Computed values

a fit to the RPA's screening (on r²SCAN's bands) run on potassium hexachloroplumbate (space group P2₁/c) finished: inverse range of the screening = 1.23 Å⁻¹
r²SCAN run on Be₈Cu₄Pd₃ (space group I4/mmm) finished: shear modulus = 70 GPa, Young's modulus = 183 GPa
r²SCAN+U+rVV10 run on Br₅HW₂ (space group Amm2) finished: volume = 28.0 Å³/atom
r²SCAN run on NiRh2 (space group Immm) finished: largest atomic moment = 0.82 μB, magnetisation = 0.51 T, size of the spin polarisation at Fermi level = 21 %, lead of parallel spins over the best other order = 6 meV per magnetic atom
HSE run on Hg4O2BrF (space group P-1) finished: calculated band gap = 2.42 eV
r²SCAN run on Ba₃Fe₂O₅Po (space group P4/mmm) finished: largest atomic moment = 3.57 μB, magnetisation = 0.00 T, size of the spin polarisation at Fermi level = 0.0 %, lead of parallel spins over the best other order = -254 meV per magnetic atom
r²SCAN+rVV10 run on Re₅Se₂Ta₈W₃ (space group P4mm) finished: volume = 17.0 Å³/atom
r²SCAN run on LiS₂Sc (space group Pm) finished: net magnetic moment = 0.00 μB/atom